Calculated properties

tetragonal Fr₂RbH₃ (I4/mmm, tetragonal), (100)-plane biaxial strain: -3% | r²SCAN | calculated smallest direct gap 2.486 eV
trigonal LiIrS₂ (P3̄m1, trigonal) | HSE06 | calculated smallest direct gap 2.386 eV
cubic Zn₆TiO₈ (Fm3̄m, cubic), ε_[111] = +1.5%, uniaxial | MN12-L | calculated smallest direct gap 1.739 eV
tetragonal Al₂BAs₃ (I4̄m2, tetragonal), +1.5% biaxial strain parallel to (001), zero out-of-plane strain | GGA-PBEsol | calculated smallest direct gap 0.749 eV